crystal, case, method, average binding energy per Li atom in the voids [eV], average lithium insertion voltage [V], volumetric swelling on lithium uptake [%], lithium atoms accommodated per host formula unit, decomposition energy after filling with lithium (negative if stable) [meV per atom]
wolframite-type MoNiO4, element: Li, r2SCAN+U, 2.04, 2.04, 8.2, 1, 128